crystal & space group & functional & temperature coefficient of resistance (TCR) at 300 K [% per K] & ρ(77 K) [μΩ·cm] & 300 K resistivity of a 8 nm line along the most conductive of the three axes [μΩ·cm] & current-weighted MFP at 300 K [nm] & τ_Drude (300 K) [fs] & κ_e (Wiedemann–Franz, 300 K) [W/mK] \\
\hline
C40 TaSi2 & P6422 & PBEsol+SOC & 0.40 & 3.7 & 36 & 7.7 & 12 & 22 \\
ZnRh4Sr2As3 & P-4m2 & DFT (r2SCAN) & 0.35 & 10 & 74 & 3.9 & 7.1 & 14 \\
TlHf2C MAX phase & - & DFT (r2SCAN) & 0.38 & 1.9 & 19 & 18 & 23 & 62 \\
MoPt2-type Ni2V & - & DFT (r2SCAN) & 0.38 & 1.6 & 13 & 5.7 & 12 & 51 \\
WTi & Amm2 & PBEsol+SOC & 0.37 & 4.8 & 32 & 3.3 & 7.8 & 20 \\
Zr3NiN & Cmcm & DFT (r2SCAN) & 0.38 & 4.5 & 41 & 5.8 & 13 & 22 \\
rock-salt ScSe & Fm-3m & DFT (r2SCAN) & 0.34 & 14 & 72 & 1.7 & 2.1 & 11 \\
V2C & P-3m1 & DFT (r2SCAN) & 0.44 & 1.9 & 48 & 11 & 27 & 30 \\